1. Ca2Rh3O8(100) surface [C2/m], Ca termination above 4 O, from the bulk band edges: DFT-HSE06 electron affinity 3.76 eV
2. AlVO4(010) surface [P-1], O termination above AlO (out of Al2VO2), V, O, O and O, from the bulk band edges: DFT-r2SCAN electron affinity 4.83 eV